Calculated properties

| compound | symmetry | system | functional | result |
|---|---|---|---|---|
| trigonal AlAs3Ga4InN3 | P3 | - | PET-OMAD-S (machine-learned potential) | K_0 96 GPa |
| Sc4Pd3In | R-3m | neutral Pd vacancy (14-fold site), 32-atom cell | r²SCAN | average outward relaxation of the first-neighbor shell around the defect -0.004 angstrom; largest atomic shift in the host crystal 0.094 angstrom |